First-principles data

| Compound | Space group | Case | Theory | Conduction band minimum below the vacuum level [eV] |
|---|---|---|---|---|
| In5P2AsSb2 (100) surface | Imm2, No. 44 | film 8.7 angstroms in thickness | HSE06 | 3.70 |
| Cd5SSe3Te | R3m | (11-20) surface, 4.3 Å film | HSE06 | 3.44 |